Computed values

| crystal | symmetry | theory | volume [Å³/atom] |
|---|---|---|---|
| Ag2ZnGeTe4 | I-42m | MACE-MPA-0 (machine-learned potential) | 31.7 |
| HfRh2Al | Fm-3m | LDA | 14.8 |